Computed values

When LiLu2RuO6 [P21/c] (-2.4% uniaxial strain along [010]) is calculated with HSE06 hybrid DFT, the magnetic moment is 0.30 μB/atom.
We ran HSE06 hybrid DFT on CrRbS2 [R3m] (under biaxial strain of +2% in the (10-10) plane) and found that its magnetic moment is 0.75 μB/atom.
When GeNi2O4 [Fd-3m] (external pressure of 16 GPa) is calculated with r2SCAN meta-GGA, the magnetic moment is 0.57 μB/atom.
We ran HSE06 hybrid DFT on Cu2NiRh [Fm-3m] and found that its magnetic moment is 0.38 μB/atom.
When Cu3VY2 [R-3m] is calculated with HSE12s, the magnetic moment is 0.72 μB/atom.
We ran DFT-LDA on Te4V [C2/c] and found that its magnetic moment is 0.00 μB/atom.
When CoPdRuW [Pmmm] is calculated with DFT (PBEsol), the magnetic moment is 0.18 μB/atom.
When Ni4Pt [I4/m] (uniaxial [110] strain of -3%) is calculated with N12, the magnetic moment is 0.54 μB/atom.
When FeMnZn4 [P4/mmm] (under uniaxial strain of +1.6% in the [100] direction, other dimensions fixed) is calculated with HISS, the magnetic moment is 1.20 μB/atom.
We ran r2SCAN+SOC on B2 CoSi (sheared by +6.75% between the [001] and [110] axes) and found that its magnetic moment is 0.45 μB/atom.
We ran DFT (PBEsol) on Ag3AuTi2 [P4mm] (with the lattice vectors of Sc2AuAg3) and found that its magnetic moment is 0.15 μB/atom.
We ran DFT (PBEsol) on BiTeV [Pmn2_1] (remark: not the ground state) and found that its magnetic moment is 0.66 μB/atom.